Calculated properties

amorphous Ta$_2$O$_5$ surface with an OH density of 4.7 nm⁻², reaction C4H12NSi* + H2O → C4H13NOSi + H* at a full inhibitor layer of bis(dimethylamino)dimethylsilane (bound by SiMe2(NMe2)2 + H* → SiC4H12N* + C2H7N; 3.1 per nm²), 1.27 nm² surface unit cell, gas-phase pressure of 10 Pa
functional: transition-state theory on HSE06-D3(BJ)//r2SCAN+rVV10
remark: r2SCAN+rVV10 missed its lab check on layers' densities and losses; a higher saddle may lie on the way; one patch of a glass that a learned potential made; the slab has a lower form; with estimated vibrations
log k (base 10, k in s⁻¹) for the surface reaction from the adsorbed state at 250 °C: -4.4

Pt$_5$Al$_3$ [#55]
functional: r2SCAN+rVV10//rev-vdW-DF2
remark: not checked against measurements
Δ$_f$G at T = 200 °C within the harmonic approximation: -0.942 eV atom⁻¹
Δ$_f$G at T = 300 °C within the harmonic approximation: -0.942 eV atom⁻¹
Δ$_f$G at T = 400 °C within the harmonic approximation: -0.941 eV atom⁻¹

amorphous Al2O3 with 7.2 OH per nm², H2 adsorbed on a full inhibitor layer of CF3COOH (bound by CF3COOH + OH* → C2O2F3* + H2O; 3.6 per nm²), 1.11 nm² cell
functional: transition-state theory on ωB97M-V//r2SCAN+rVV10
remark: r2SCAN+rVV10 missed its lab check on layers' densities and losses; one patch of a glass that a learned potential made; the slab has a lower form
log10 of the molecular desorption rate constant in s⁻¹ at 150 °C: 12.8
log10 of the molecular desorption rate constant in s⁻¹ at 250 °C: 13.0
log10 of the molecular desorption rate constant in s⁻¹ at 350 °C: 13.1
log10 of the molecular desorption rate constant in s⁻¹ at 450 °C: 13.1

amorphous indium gallium oxide with an atomic In:Ga ratio of 3:1, In atom (neighbours O at 2.03, 2.11, 2.15 and 2.27 Å; H at 1.83 Å; nearest metal Ga at 3.04 Å; 1.83 Å from the defect) at interstitial H (charge -1; as H on metal; nearest metals In at 1.8 Å, In at 2.0 Å, Ga at 2.4 Å, In at 2.9 Å and In at 3.5 Å)
functional: DFT-r2SCAN
remark: not checked against measurements; a learned potential made the glass; usually not the lowest form at this charge; includes a lasting rearrangement of the glass; without the cell's charged background, about 0.2 eV higher per unit of positive charge; with the core hole its sign may differ
In 1s binding energy shift in the initial-state approximation, relative to the In mean in the pristine film: 0.28 eV
ΔE$_B$(In 1s, initial state) with respect to the same site in the defect-free cell: -0.19 eV

aqueous cleavage of the Si-H bond of Si(OSiH3)3-H (a cluster model of silicon's native oxide) by OH⁻ with N(CH3)4⁺, 3 more waters included explicitly, 1 mol dm⁻³ etchant with its components already associated, proceeds associatively
functional: ωB97M-V/SMD//B3LYP-D4
remark: this method missed its lab check
Gibbs free energy of the reactant complex relative to the separated reactants at 25 °C: 33.9 kJ mol⁻¹
Gibbs free energy change at 25 °C from the separated reactants to transition state 1 (Si-O bond-forming step): 43.9 kJ mol⁻¹
ΔG of the first intermediate (adduct) vs. separated reactants at 25 °C: -8.0 kJ mol⁻¹
ΔG$_{TS2}$ relative to the free reactants (Si-H breaking, T = 25 °C): 40.5 kJ mol⁻¹
ΔG of the second intermediate vs. separated reactants (bond broken, new group bound to the center, 25 °C): 12.9 kJ mol⁻¹
ΔG‡ for H transfer via TS3 measured from the separated reactants at 25 °C: 29.9 kJ mol⁻¹

Cu adatom on free-standing 1H-phase MoS$_2$ monolayer under 2% biaxial tension with a top-face and a bottom-face S vacancy placed as close as possible
functional: rev-vdW-DF2 on r2SCAN+rVV10 geometries
remark: the same calculation in r2SCAN+rVV10 missed its lab check
−ΔE$_{ads}$ at the most stable site, relative to the free atom: 2.89 eV
E$_{TS}$ (through-sheet penetration, free atom = 0): -0.91 eV
energy at the most stable site relative to an adatom on the pristine sheet: -1.47 eV
energy relative to an adatom on the pristine sheet at the transition state for passing through: 0.52 eV

amorphous indium gallium oxide with an atomic In:Ga ratio of 2:1, Ga atom (neighbours O at 1.83, 1.85, 1.88 and 1.88 Å; nearest metal Ga at 2.87 Å; 2.8 Å from the defect) at interstitial H (charge +1; as a hydroxyl; nearest metals Ga at 2.4 Å, In at 2.7 Å, Ga at 2.8 Å, Ga at 3.0 Å and In at 3.2 Å)
functional: LAK on r2SCAN geometries
remark: such values missed their lab check; a learned potential made the glass
⁷¹Ga quadrupole coupling constant (C_Q): -14.5 MHz
electric field gradient asymmetry parameter: 0.42

SiClI surface species on a NiSi$_2$(111) slab with silicon termination
functional: rev-vdW-DF2
remark: some starts fell apart, so it may be short-lived
shortest Si-Si bond length at the adsorbate/surface interface: 2.43 Å
d_Cl–Si of the adsorbed species: 2.11 Å
d_Si–I of the adsorbed species: 2.54 Å